DFT results

At the r2SCAN meta-GGA level, Er on the In site in tetragonal ordered In0.5Al0.5P (space group P-4m2) shows a distance from the Er atom to its nearest neighbour, P (charge 0) of 2.65 Å and a displacement of the Er atom from the lattice site (charge 0) of 0.02 Å. According to RPBE on rescaled PBEsol geometries, adsorbed atomic Si on the (0001) surface of hexagonal elemental ruthenium (space group P63/mmc) (unreconstructed (01-19) vicinal with alternating A/B steps and terraces 10.5 Å wide on average, close-packed B-type step with triangular microfacet, Si coverage one per 8.1 Å of step length, step-site Si coordinated to 1 foot Ru, 2 terrace Ru and 2 edge Ru) (remark: not checked against measurements) has an energy relative to its best terrace site of -0.68 eV. According to r2SCAN molecular dynamics, the recoil ejection of GeF from the surface of clean Ge(100)-p(2×2) buckled-dimer surface after addition of 3.1 F atoms per nm² (single trajectory, recoil energy 5.666 eV, whole GeF group kicked along the outward surface normal, 3 Ge–Ge bonds to the surface, group's Ge atom 1.67 Å below the topmost atom, 1.28 nm² cell, 0 K) has a magnetic moment within the GeF's atomic spheres (at 15.83 fs) of 0.00 μB, a magnetic moment within the GeF's atomic spheres (at 33.5 fs) of 0.00 μB, a magnetic moment within the GeF's atomic spheres (at 53.11 fs) of 0.17 μB, a magnetic moment within the GeF's atomic spheres (at 76 fs) of 0.18 μB, a magnetic moment within the GeF's atomic spheres (at 105.42 fs) of 0.18 μB and a magnetic moment within the GeF's atomic spheres (at 134.84 fs) of 0.19 μB. According to LC-ωPBE-D3(BJ)/SMD//B3LYP-D4, the aqueous cleavage of the Si-O bond of Si(OH)2F-OSiH3 (a cluster model of SiO2) by F⁻ (1 further explicit water, etchant at 1 mol/L, associative path) (remark: this method missed its lab check; the change with temperature is unreliable; with so few waters the barrier may be far off) has a log10 of the Eyring rate per bond in s⁻¹ (80 °C, 1 mol/L of etchant) of 2.7.